DFT results

[binary-encounter-Bethe (BEB) theory on Hartree-Fock orbitals with an ωB97M-V threshold] gaseous As(OMe), name: methoxoarsenic (remark: not checked against measurements): electron-impact ionization rate coefficient (Maxwellian electrons, kT = 2 eV) = 3.9e-16 m³/s, electron-impact ionization rate coefficient (Maxwellian electrons, kT = 3 eV) = 2.4e-15 m³/s, electron-impact ionization rate coefficient (Maxwellian electrons, kT = 5 eV) = 1.3e-14 m³/s, electron-impact ionization rate coefficient (Maxwellian electrons, kT = 10 eV) = 6e-14 m³/s
[binary-encounter-Bethe (BEB) theory on Hartree-Fock orbitals with an ωB97M-V threshold] gaseous MoH2Cl3, name: trichlorodihydridomolybdenum (remark: not checked against measurements; Hartree-Fock's electronic state may differ from DFT's): electron-impact ionization rate coefficient (Maxwellian electrons, kT = 2 eV) = 2.4e-16 m³/s, electron-impact ionization rate coefficient (Maxwellian electrons, kT = 3 eV) = 2.3e-15 m³/s, electron-impact ionization rate coefficient (Maxwellian electrons, kT = 5 eV) = 1.7e-14 m³/s, electron-impact ionization rate coefficient (Maxwellian electrons, kT = 10 eV) = 9.4e-14 m³/s